Calculated properties

- amorphous InGaZnO_x (In/Ga/Zn molar ratio 5/1/3), O atom (neighbours Ga at 1.86 Å (which has 4 O), Zn at 1.98 Å (4 O), In at 2.19 Å (6 O), In at 2.21 Å (5 O); 3.99 Å from the defect) at an O vacancy (charge 0; the missing O was bonded to 3 In and 1 Zn; nearest metals In at 1.7 Å, In at 1.9 Å, Zn at 2.2 Å, In at 2.7 Å and In at 3.5 Å): LAK ΔSCF on r²SCAN geometries (remark: not checked against measurements; a learned potential made the glass) O 1s BE shift vs. mean O BE of the defect-free film 0.55 eV
- bare Pt(111) surface, O atom (in ClMoO2; bonded to Mo, and to Pt of the surface) of the adsorbed product of the step MoO2Cl2 → MoO2Cl* + Cl*, θ = 0.94 nm⁻²: PBEsol ΔSCF on r²SCAN+rVV10 geometries (remark: not checked against measurements; the program warned about the relaxation's electronic state; the product may have lower forms) O 1s binding energy plus the adsorbate-free surface's work function minus the 1s binding energy of O bonded to Mo in gaseous MoO₂Cl₂ -2.64 eV
- MIM capacitor with TiN(001) electrodes, amorphous HfO₂ and amorphous SiO₂ dielectrics and 1.7 added O per nm², O atom (bonded to 3 Hf at 2.07 to 2.19 Å; 4.3 Å into the amorphous HfO2 from the electrode's outer plane) in a stack: LAK ΔSCF on r²SCAN geometries (remark: atoms' shifts narrowly missed their lab check; one small model of the interface; the shift's zero is unsure by a few tenths of an eV) core-level shift (CLS) of O 1s from its mean binding energy in amorphous HfO₂ between 3 and 5.5 Å from the metal 0.08 eV
- amorphous InGaZnO4 of low density (5.53 g/cm³), O atom (neighbours Ga at 1.91 Å (which has 4 O), Zn at 1.98 Å (4 O), Zn at 2.06 Å (4 O), In at 2.27 Å (5 O); 2.33 Å from the defect) at an O vacancy (charge +2; the missing O was bonded to 1 Ga and 2 Zn; nearest metals Zn at 2.2 Å, Ga at 2.3 Å, Zn at 2.5 Å, Zn at 3.1 Å and Ga at 3.7 Å): r²SCAN ΔSCF (remark: not checked against measurements; a learned potential made the glass; without the cell's charged background, about 0.2 eV higher per unit of positive charge) O 1s BE shift vs. mean O BE of the defect-free film 0.97 eV
- HfO2/SiO2 on Si0.75Ge0.25(001) strained to Si, O atom (bonded to 2 Si at 1.65 to 1.66 Å with an angle of 148°; 1.7 Å from the defect's centre; 0.1 Å into the Si0.75Ge0.25 from the Si0.75Ge0.25/SiO2 interface at the channel's upper face) at a Si dangling bond (backed by one Ge, one O and one Si) (charge 0; spin moment 1 μB; 0.6 Å into the Si0.75Ge0.25 from the Si0.75Ge0.25/SiO2 interface at the channel's upper face) in a stack: PBEsol ΔSCF on HSE06 geometries (remark: atoms' shifts narrowly missed their lab check; one small model of the interface; the alloy is an ordered stand-in; the mean of any spin-split line) defect-induced shift in the O 1s binding energy of the same atom -0.15 eV
- SiO2 on Si(001) (model 2), O atom (bonded to 2 Si at 1.62 Å with an angle of 124°; 3.3 Å from the defect's centre; 5.0 Å into the amorphous SiO2 from the interface) at an O vacancy (charge 0; 5.2 Å into the amorphous SiO2 from the interface) in a stack: r²SCAN ΔSCF on HSE06 geometries (remark: atoms' shifts narrowly missed their lab check; one small model of the interface) ΔBE(O 1s) vs. the interior mean of defect-free amorphous SiO₂ 0.01 eV
- diamond (carbon), defect pair of oxygen at a substitutional site and nitrogen at a substitutional site, charge -1, atom: O with 2 C at 1.37 Å, part of the defect: r²SCAN ΔSCF (remark: such values missed their lab check) O 1s binding energy minus that of interstitial oxygen in charge state 0 -1.30 eV, initial-state contribution to the O 1s core-level shift relative to interstitial O in charge state 0 -0.74 eV, final-state relaxation contribution to the O 1s BE shift (reference: O interstitial at charge 0) -0.56 eV
- a-Ga₂O₃, O atom (neighbours Ga at 1.84 Å (which has 4 O), Ga at 1.90 Å (4 O), Ga at 2.01 Å (5 O); 3.74 Å from the defect) at interstitial H (charge -1; as H on metal; nearest metals Ga at 1.5 Å, Ga at 1.9 Å, Ga at 2.9 Å, Ga at 3.2 Å and Ga at 3.3 Å): HSE06 ΔSCF on r²SCAN geometries (remark: not checked against measurements; a learned potential made the glass; usually not the lowest form at this charge; without the cell's charged background, about 0.2 eV higher per unit of positive charge) O 1s BE shift vs. mean O BE of the defect-free film -0.01 eV
- amorphous InGaZnO_x (In/Ga/Zn molar ratio 3/1/2), O atom (neighbours Ga at 1.87 Å (which has 4 O), Zn at 1.97 Å (4 O), In at 2.13 Å (5 O)), defect-free, melt-quenched sample 5: HSE06 ΔSCF on r²SCAN geometries (remark: not checked against measurements; a learned potential made the glass) O 1s BE shift vs. mean O BE of the defect-free film -0.17 eV
- monoclinic zirconium(IV) oxide, defect pair of a vacancy on the oxygen sublattice and a fluorine dopant on an oxygen site, charge +1, on the O site with 4 Zr at 2.15 to 2.27 Å and the O site with 3 Zr at 2.05 to 2.16 Å, atom: O with 4 Zr at 2.13 to 2.33 Å, 2.6 Å from the defect: HSE06 ΔSCF on r²SCAN geometries (remark: such values missed their lab check) O 1s XPS chemical shift vs. the equivalent site in the defect-free crystal 0.37 eV, O 1s core-level binding energy shift relative to the average over O sites in the perfect crystal 0.62 eV
- amorphous InGaZnO_x (In/Ga/Zn molar ratio 1/1/4), O atom (neighbours Ga at 1.83 Å (which has 4 O), Ga at 1.85 Å (4 O), In at 2.23 Å (6 O); 2.88 Å from the defect) at an O vacancy holding one H (charge +1; as H on metal; the missing O was bonded to 1 In, 1 Ga and 1 Zn; nearest metals In at 1.8 Å, Zn at 2.5 Å, Ga at 2.6 Å, In at 3.2 Å and Zn at 3.4 Å): HSE06 ΔSCF on r²SCAN geometries (remark: not checked against measurements; a learned potential made the glass; without the cell's charged background, about 0.2 eV higher per unit of positive charge) O 1s BE shift vs. mean O BE of the defect-free film 0.81 eV
- α-cristobalite SiO2(101) with 4.9 single silanols per nm², O atom (in C8H19N2OW; bonded to H and W; accepting an H bond from O, donating an H bond to O) of the adsorbed product of the step O-W(NtBu)2(NMe2)* + H2O → O-W(NtBu)2(OH)* + HNMe2 (earlier: W(NtBu)2(NMe2)2 binds at O-H and loses NMe2 as HNMe2), coverage 0.61 per nm²: r²SCAN ΔSCF on r²SCAN+rVV10 geometries (remark: not checked against measurements; the product may have lower forms) E_B(O 1s) − E_B(O 1s of O bonded to 2 H in gas-phase H₂O) -2.32 eV, initial-state contribution to the O 1s core-level shift relative to O bonded to 2 H in gas-phase H₂O 0.72 eV, final-state term of ΔBE(O 1s) vs. gas-phase H₂O (reference O bonded to 2 H) -3.04 eV
- amorphous InGaZnO₄ with an amorphous SiO₂ overlayer (model #2), O atom (bonded to 1 H at 1.00 Å, 1 Zn at 1.87 Å and 1 In at 2.03 Å; bonded to the added H; 5.1 Å into the amorphous InGaZnO4 from the interface) at W on Ga's site with added H (charge +4; 5.9 Å into the amorphous InGaZnO4 from the interface) in a stack: PBEsol ΔSCF on HSE06 geometries (remark: atoms' shifts narrowly missed their lab check; one small model of the interface; includes a wider rearrangement of the stack) defect-induced shift in the O 1s binding energy of the same atom 1.84 eV, initial-state O 1s binding energy shift relative to the same atom in the defect-free structure 1.14 eV, core-hole screening contribution to the O 1s shift with respect to the same atom in the absence of the defect 0.70 eV
- amorphous InGaZnO_x (In/Ga/Zn molar ratio 4/2/3), O atom (neighbours Ga at 1.82 Å (which has 4 O), Ga at 1.83 Å (4 O), In at 2.20 Å (6 O)), defect-free, melt-quenched sample 3: LAK ΔSCF on r²SCAN geometries (remark: not checked against measurements; a learned potential made the glass) O 1s BE shift vs. mean O BE of the defect-free film -0.21 eV
- clean, distorted cubic TaN(100) surface, O atom (bonded to Ta of the surface) of reacted O3 (split into 3 × O (on Ta)), θ = 0.65 nm⁻²: r²SCAN ΔSCF on r²SCAN+rVV10 geometries (remark: not checked against measurements; the thin slab distorts; the surface is metastable, as it has a lower form; the slab is probably too thin, so it may be 0.4 eV off; other products may be lower) O 1s core-level shift vs. O-bonded O in gaseous O₃ (adsorbate-free surface work function added to the binding energy) -8.55 eV, initial-state contribution to the O 1s core-level shift relative to O bonded to O in gas-phase O₃ (work function of the adsorbate-free surface added) -4.42 eV, core-hole relaxation part of the work-function-corrected ΔE_B(O 1s) w.r.t. O bound to a neighbouring O in gas-phase O₃ (adsorbate-free surface's φ added) -4.13 eV
- bare Ru(0001), O atom (in C4CrO4; bonded to C, and to Ru of the surface; O-C 1.22 Å, O-surface Ru 2.19 Å) of reacted Cr(CO)6 (split into C4CrO4 (on Ru) and 2 × CO (on Ru)), coverage 0.99 per nm²: r²SCAN ΔSCF on r²SCAN+rVV10 geometries (remark: not checked against measurements; other products may be lower) O 1s binding energy plus the adsorbate-free surface's work function minus the 1s binding energy of O bonded to C in gaseous Cr(CO)₆ -3.99 eV, initial-state component of the O 1s binding energy shift with respect to O bound to C in gaseous Cr(CO)₆, vacuum-referenced by adding the adsorbate-free surface's work function -0.95 eV, electronic relaxation part of the work-function-corrected oxygen 1s XPS shift vs. O attached to C in Cr(CO)₆ vapour (Φ of the adsorbate-free surface added) -3.04 eV
- amorphous InGaZnO_x (In/Ga/Zn molar ratio 2/2/1), O atom (neighbours Ga at 1.86 Å (which has 4 O), Zn at 1.95 Å (4 O), Zn at 1.97 Å (4 O)), defect-free, melt-quenched sample 5: HSE06 ΔSCF on r²SCAN geometries (remark: not checked against measurements; a learned potential made the glass) O 1s BE shift vs. mean O BE of the defect-free film -0.16 eV
- bilayer of a-Al₂O₃ on top of a-SiO₂, O atom (bonded to 1 H at 1.00 Å and 2 Al at 1.77 to 1.80 Å; bonded to the added H; 1.2 Å into the amorphous Al2O3 from the interface) at interstitial H (charge +1; 0.4 Å into the amorphous Al2O3 from the interface) in a stack: PBEsol ΔSCF on HSE06 geometries (remark: atoms' shifts narrowly missed their lab check; one small model of the interface) ΔBE(O 1s) vs. the interior mean of defect-free amorphous Al₂O₃ 2.47 eV, initial-state contribution to the O 1s core-level shift relative to the mean line position inside defect-free amorphous Al₂O₃ 2.01 eV, O 1s CLS, screening part (ref. mean line inside defect-free a-Al₂O₃) 0.46 eV
- amorphous InGaZnO_x (In/Ga/Zn molar ratio 3/1/1), O atom (of a hydroxyl; neighbours In at 2.27 Å (which has 6 O), In at 2.28 Å (6 O), In at 2.62 Å (6 O); H at 0.972 Å; 0.97 Å from the defect) at interstitial H (charge +1; as a hydroxyl; nearest metals In at 2.6 Å, In at 2.6 Å, In at 3.0 Å, Ga at 3.2 Å and In at 3.8 Å): r²SCAN ΔSCF (remark: a learned potential made the glass; without the cell's charged background, about 0.2 eV higher per unit of positive charge) O 1s BE shift vs. mean O BE of the defect-free film 1.74 eV
- orthorhombic Hf₀.₅Zr₀.₅O₂(100) slab supported on non-crystalline SiO₂, O atom (bonded to 2 Si at 1.65 Å with an angle of 113°; 1.6 Å into the amorphous SiO2 from the interface) in a stack: HSE06 ΔSCF (remark: atoms' shifts narrowly missed their lab check; one small model of the interface; the alloy is an ordered stand-in; includes this model's interface dipole) O 1s photoelectron peak shift in binding energy, zeroed at the mean line within the orthorhombic Hf₀.₅Zr₀.₅O₂ film 1.56 eV
- SiO₂/4H-SiC (polar faces, model 2), O atom (bonded to 2 Si at 1.63 to 1.64 Å with an angle of 125°; 3.1 Å from the defect's centre; 2.6 Å into the amorphous SiO2 from the interface at the Si face (0001) of 4H-SiC) at a Si dangling bond (backed by three C) with added F (charge 0; 0.1 Å into the 4H-SiC from the interface at the Si face (0001) of 4H-SiC) in a stack: HSE06 ΔSCF (remark: atoms' shifts narrowly missed their lab check; one small model of the interface) ΔBE(O 1s) vs. the interior mean of defect-free amorphous SiO₂ -0.62 eV
- a-Ga-Zn-O (cation ratio Ga:Zn = 5:1), O atom (neighbours Ga at 1.85 Å (which has 4 O), Ga at 1.92 Å (4 O), Ga at 1.99 Å (4 O); 2.22 Å from the defect) at an O vacancy (charge +2; the missing O was bonded to 4 Ga; nearest metals Ga at 1.9 Å, Ga at 2.1 Å, Ga at 2.2 Å, Ga at 2.4 Å and Ga at 3.6 Å): HSE06 ΔSCF on r²SCAN geometries (remark: not checked against measurements; a learned potential made the glass; without the cell's charged background, about 0.2 eV higher per unit of positive charge) O 1s BE shift vs. mean O BE of the defect-free film 0.99 eV
- amorphous In-Ga-Zn oxide (In:Ga:Zn = 1:3:2), O atom (neighbours Ga at 1.84 Å (which has 4 O), Zn at 1.90 Å (3 O), Zn at 2.13 Å (4 O), In at 2.37 Å (6 O); 3.01 Å from the defect) at an O vacancy (charge +2; the missing O was bonded to 1 In, 1 Ga and 1 Zn; nearest metals Zn at 2.4 Å, In at 2.9 Å, Ga at 3.2 Å, Ga at 3.3 Å and Ga at 3.4 Å): r²SCAN ΔSCF (remark: not checked against measurements; a learned potential made the glass; without the cell's charged background, about 0.2 eV higher per unit of positive charge) O 1s BE shift vs. mean O BE of the defect-free film 0.77 eV
- clean TiN(100), O atom (bonded to Ru, and to Ti of the surface; one of 4 alike) of intact adsorbed RuO4, θ = 0.86 nm⁻²: PBEsol ΔSCF on r²SCAN+rVV10 geometries (remark: not checked against measurements; partly dissociated, with a bond stretched by over 18%) O 1s binding energy plus the adsorbate-free surface's work function minus the 1s binding energy of O bonded to Ru in gaseous RuO₄ -6.96 eV